| Formula | Symmetry | Method | Result |
|---|---|---|---|
| Au2Sb3 | R-3m, rhombohedral | r²SCAN+rVV10 | resistivity times mean free path along worst axis 12.5 ×10⁻¹⁶ Ω m² |
| Ru2Sc4Sn5 | P2/m, monoclinic | r²SCAN | resistivity times mean free path along worst axis 32.8 ×10⁻¹⁶ Ω m² |
| Au2In2Mg5Rh | P4/mbm, tetragonal | r²SCAN | resistivity times mean free path along worst axis 14.0 ×10⁻¹⁶ Ω m² |
| AlSiZr2 | P21/m, monoclinic | r²SCAN | resistivity times mean free path along worst axis 33.5 ×10⁻¹⁶ Ω m² |
| S6ScTi3 | P-1, triclinic | r²SCAN | resistivity times mean free path along worst axis 278 ×10⁻¹⁶ Ω m² |
| BiInY | I4/mmm, tetragonal | r²SCAN+rVV10 | resistivity times mean free path along worst axis 22.9 ×10⁻¹⁶ Ω m² |
| AuS2Y4 | Cmcm, orthorhombic | r²SCAN | resistivity times mean free path along worst axis 54.2 ×10⁻¹⁶ Ω m² |
| AgAu4Zn2 | I4/mmm, tetragonal | r²SCAN | resistivity times mean free path along worst axis 14.9 ×10⁻¹⁶ Ω m² |
| CuPd2Sn | P4/mmm, tetragonal | r²SCAN | resistivity times mean free path along worst axis 13.0 ×10⁻¹⁶ Ω m² |
| Al2NiRh | Pmma, orthorhombic | r²SCAN | resistivity times mean free path along worst axis 14.4 ×10⁻¹⁶ Ω m² |
| C2GaMn4 | Cmcm, orthorhombic | r²SCAN | resistivity times mean free path along worst axis 21.6 ×10⁻¹⁶ Ω m²; spin polarisation of current 21 % |
| La3Ru8B6 | Fmmm | r²SCAN | resistivity times mean free path along worst axis 20.1 ×10⁻¹⁶ Ω m² |